{"compound": "TiSi", "space_group": "Cmmm", "system": "(100) surface, 9.1 Å film", "method": "DFT (LDA)", "remark": "doubtful: it includes the strain energy of another functional's geometry", "E_surf [J/m²]": 2.00}
{"compound": "PdSi", "space_group": "Pmmn", "system": "(001) surface, 10.0 Å film", "method": "PET-OMAD-S (machine-learned potential)", "E_surf [J/m²]": 1.20}
{"compound": "Mn2Sb", "space_group": "P4/nmm", "system": "(100) surface, 3.9 Å film", "method": "RPBE", "remark": "not the ground state; doubtful: it includes the strain energy of another functional's geometry", "E_surf [J/m²]": 0.76}
{"compound": "monoclinic wolframite scandium niobate", "system": "(001) surface, 10.1 Å thick", "method": "DFT-PBEsol", "E_surf [J/m²]": 1.31}
{"compound": "zinc germanium nitride", "space_group": "R3̄m", "system": "(101̄0) surface, 5.1 Å thick", "method": "DFT-PBEsol", "E_surf [J/m²]": 1.40}
{"compound": "hexagonal lanthanum chloride", "system": "(0001) surface, 4.3 Å thick", "method": "r²SCAN+D4", "remark": "doubtful: it includes the strain energy of another functional's geometry", "E_surf [J/m²]": 0.25}
{"compound": "anti-NiAs-type niobium nitride", "system": "(101̄0) surface, 5.1 Å thick", "method": "DFT-PBE", "remark": "doubtful: it includes the strain energy of another functional's geometry", "E_surf [J/m²]": 2.16}
{"compound": "rock-salt sodium chloride", "system": "(110) surface, 8.0 Å thick", "method": "DFT (r2SCAN)", "remark": "doubtful: it includes the strain energy of another functional's geometry", "E_surf [J/m²]": 0.38, "measured": "NaCl (Fm-3m): surface energy = 0.3 J/m² (in air, splitting)"}
{"compound": "AlGa₂As₃", "space_group": "I4̄m2", "system": "(100) surface, 4.1 Å thick", "method": "LAK", "remark": "doubtful: it includes the strain energy of another functional's geometry", "E_surf [J/m²]": 0.60}
{"compound": "Sn₂CdHgBa₄", "space_group": "R3̄m", "system": "(101̄0) surface, 8.7 Å thick", "method": "DFT-PBE", "E_surf [J/m²]": 0.51}
{"compound": "NbTaCN", "space_group": "R3m", "system": "(112̄0) surface, 6.3 Å thick", "method": "MACE-MPA-0 (machine-learned potential)", "E_surf [J/m²]": 2.28}
{"compound": "ordered Ga₀.₂Al₀.₈As", "space_group": "I4̄", "system": "(100) surface, 9.0 Å thick", "method": "DFT-PBEsol", "E_surf [J/m²]": 1.25}